Crystal	Symmetry	Functional	Elastic constant C44 [GPa]	Highest zone-centre vibration of the computed cell [cm⁻¹]	Poisson's ratio (Hill average)	Longitudinal speed of sound in a polycrystal [km/s]	Transverse speed of sound in a polycrystal [km/s]	Elastic Debye temperature [K]
Mg$_5$S$_4$Te	I$\bar{4}$	DFT-PBEsol	24.83	336.4	0.358	5.372	2.525	291.9